Simulation summary

[harmonic transition-state theory on RPBE//rev-vdW-DF2] step c-[CH2CH2CHCHCH](ad) → CpH(ad) + H(ad) on the (211) facet of Ir: log10 of the forward rate constant in s⁻¹ at 200 °C = 10.6, log10 of the forward rate constant in s⁻¹ at 300 °C = 10.9, log10 of the forward rate constant in s⁻¹ at 400 °C = 11.1, 300 °C reverse rate constant per site at unit coverages, log10(k/s⁻¹) = 4.5
[harmonic transition-state theory on r2SCAN+rVV10//rev-vdW-DF2] the reaction BH3* → BH2* + H* on Mo(111) (remark: the same calculation in rev-vdW-DF2 missed its lab check on barriers): log10 of the forward rate constant in s⁻¹ at 200 °C = 10.8, log10 of the forward rate constant in s⁻¹ at 300 °C = 11.3, log10 of the forward rate constant in s⁻¹ at 400 °C = 11.6, 300 °C reverse rate constant per site at unit coverages, log10(k/s⁻¹) = 7.7, log₁₀ of the surface reaction probability per collision from the gas phase at 300 °C = 0.0
[harmonic transition-state theory on optB88-vdW//rev-vdW-DF2] the reaction Rh(acac)(cod)* → Rh(cod)* + acac* on Rh(111), acac: acetylacetonate, cod: 1,5-cyclooctadiene (remark: the same calculation in rev-vdW-DF2 missed its lab check on barriers): log10 of the forward rate constant in s⁻¹ at 200 °C = 9.9, log10 of the forward rate constant in s⁻¹ at 300 °C = 10.6, log10 of the forward rate constant in s⁻¹ at 400 °C = 11.1, 300 °C reverse rate constant per site at unit coverages, log10(k/s⁻¹) = 9.6, log₁₀ of the surface reaction probability per collision from the gas phase at 300 °C = 0.0
[harmonic transition-state theory on RPBE//rev-vdW-DF2] surface reaction CH3NH2(ads) → CH2NH2(ads) + H(ads) on C49-TiSi2(021) with Si termination (lattice parameters a < c < b): log10 of the forward rate constant in s⁻¹ at 200 °C = -3.4, log10 of the forward rate constant in s⁻¹ at 300 °C = -0.8, log10 of the forward rate constant in s⁻¹ at 400 °C = 1.0, 300 °C reverse rate constant per site at unit coverages, log10(k/s⁻¹) = -1.2, log₁₀ of the surface reaction probability per collision from the gas phase at 300 °C = -13.4
[harmonic transition-state theory on RPBE//rev-vdW-DF2] the reaction CH2CHCH* → CH2CCH* + H* on Al/Rh-terminated RhAl(110): log10 of the forward rate constant in s⁻¹ at 200 °C = 4.4, log10 of the forward rate constant in s⁻¹ at 300 °C = 5.9, log10 of the forward rate constant in s⁻¹ at 400 °C = 7.0, 300 °C reverse rate constant per site at unit coverages, log10(k/s⁻¹) = 1.6
[harmonic transition-state theory on optB88-vdW//rev-vdW-DF2] scission of surface-bound Ru(PF3)5 into surface-bound Ru(PF3)4 and PF3 on Ru(0001) (remark: the same calculation in rev-vdW-DF2 missed its lab check on barriers; the saddle is mainly another motion than the bond's breaking): log10 of the forward rate constant in s⁻¹ at 200 °C = 7.1, log10 of the forward rate constant in s⁻¹ at 300 °C = 7.8, log10 of the forward rate constant in s⁻¹ at 400 °C = 8.3, 300 °C reverse rate constant per site at unit coverages, log10(k/s⁻¹) = -15.0, log₁₀ of the surface reaction probability per collision from the gas phase at 300 °C = -4.1
[harmonic transition-state theory on RPBE//rev-vdW-DF2] NH* dissociation to H* and N* on the Al-terminated RuAl(100) surface: log10 of the forward rate constant in s⁻¹ at 200 °C = -3.8, log10 of the forward rate constant in s⁻¹ at 300 °C = -0.9, log10 of the forward rate constant in s⁻¹ at 400 °C = 1.2, 300 °C reverse rate constant per site at unit coverages, log10(k/s⁻¹) = -0.3
[harmonic transition-state theory on optB88-vdW//rev-vdW-DF2] reaction Ru(Me-amd)2(CO)2* + H* → Ru(Me-amd)(CO)2* + HMe-amd* on Ru/Si-terminated CsCl-type RuSi(110), HMe-amd: N,N'-dimethylacetamidine, Me-amd: N,N'-dimethylacetamidinate (remark: the same calculation in rev-vdW-DF2 missed its lab check on barriers; the saddle is only one stage's, and another may be higher; DFT didn't follow the whole path): log10 of the forward rate constant in site⁻¹ s⁻¹ at 200 °C and unit coverages = 7.7, log10 of the forward rate constant in site⁻¹ s⁻¹ at 300 °C and unit coverages = 8.4, log10 of the forward rate constant in site⁻¹ s⁻¹ at 400 °C and unit coverages = 8.9, 300 °C reverse rate constant per site at unit coverages, log10(k/s⁻¹) = -8.2
[harmonic transition-state theory on r2SCAN+rVV10//rev-vdW-DF2] dissociation of SiBrI3* into SiBrI2* and I* on Si-terminated hexagonal MoSi2(10-11) (remark: the same calculation in rev-vdW-DF2 missed its lab check on barriers): log10 of the forward rate constant in s⁻¹ at 200 °C = 6.7, log10 of the forward rate constant in s⁻¹ at 300 °C = 7.8, log10 of the forward rate constant in s⁻¹ at 400 °C = 8.6, log₁₀ of the surface reaction probability per collision from the gas phase at 300 °C = -3.8
[harmonic transition-state theory on RPBE//rev-vdW-DF2] Cl atom transfer from adsorbed Al(CH3)2ClI to the Al-terminated Al3Ta(110) surface, leaving Al(CH3)2I* (remark: an earlier saddle may be higher): log10 of the forward rate constant in s⁻¹ at 200 °C = 5.0, log10 of the forward rate constant in s⁻¹ at 300 °C = 6.3, log10 of the forward rate constant in s⁻¹ at 400 °C = 7.3, 300 °C reverse rate constant per site at unit coverages, log10(k/s⁻¹) = 7.0
[harmonic transition-state theory on rev-vdW-DF2] CHNH2* → NH2* + CH* reaction on silicon-terminated PtSi(011) (axes b < a < c) (remark: this method missed its lab check on barriers): log10 of the forward rate constant in s⁻¹ at 200 °C = 0.2, log10 of the forward rate constant in s⁻¹ at 300 °C = 2.3, log10 of the forward rate constant in s⁻¹ at 400 °C = 3.8
[harmonic transition-state theory on optB88-vdW//rev-vdW-DF2] CCCC* dissociation into CCC* and C* on the Al-terminated γ-TiAl(110) surface (remark: the same calculation in rev-vdW-DF2 missed its lab check on barriers; the surface itself rearranges): log10 of the forward rate constant in s⁻¹ at 200 °C = 4.1, log10 of the forward rate constant in s⁻¹ at 300 °C = 5.7, log10 of the forward rate constant in s⁻¹ at 400 °C = 6.9, 300 °C reverse rate constant per site at unit coverages, log10(k/s⁻¹) = -0.4
[harmonic transition-state theory on RPBE//rev-vdW-DF2] the reaction Ti(C2H5)CpCl2* → Ti(C2H4)CpCl2* + H* on Al-terminated Al3Ti(110) (remark: a bond is so stretched that an adsorbate may be little more than its pieces; the barrier may be too low, as DFT didn't follow the whole path; the barrier may be far too high, as the path may not begin at the reactant's lowest pose): log10 of the forward rate constant in s⁻¹ at 200 °C = 4.5, log10 of the forward rate constant in s⁻¹ at 300 °C = 5.9, log10 of the forward rate constant in s⁻¹ at 400 °C = 6.9
[harmonic transition-state theory on optB88-vdW//rev-vdW-DF2] AlH2Cl(ads) → AlHCl(ads) + H(ads) on the W(110) surface (remark: the same calculation in rev-vdW-DF2 missed its lab check on barriers): log10 of the forward rate constant in s⁻¹ at 200 °C = 12.8, log10 of the forward rate constant in s⁻¹ at 300 °C = 12.8, log10 of the forward rate constant in s⁻¹ at 400 °C = 12.8, 300 °C reverse rate constant per site at unit coverages, log10(k/s⁻¹) = 11.5, log₁₀ of the surface reaction probability per collision from the gas phase at 300 °C = 0.0
[harmonic transition-state theory on RPBE//rev-vdW-DF2] CF3C(O)CC(O)O(ads) → CF2C(O)CC(O)O(ads) + F(ads) on the Cu(111) surface: log10 of the forward rate constant in s⁻¹ at 200 °C = 2.3, log10 of the forward rate constant in s⁻¹ at 300 °C = 4.2, log10 of the forward rate constant in s⁻¹ at 400 °C = 5.5, 300 °C reverse rate constant per site at unit coverages, log10(k/s⁻¹) = 10.4
[harmonic transition-state theory on RPBE//rev-vdW-DF2] SiH2Cl2* → SiHCl2* + H* on Si-terminated CoSi2(111) with 16.1 Si/nm² preadsorbed, 1.12 nm² surface supercell (remark: the reactant is unbound in this method, so this means little): log10 of the forward rate constant in s⁻¹ at 200 °C = 5.2, log10 of the forward rate constant in s⁻¹ at 300 °C = 6.4, log10 of the forward rate constant in s⁻¹ at 400 °C = 7.3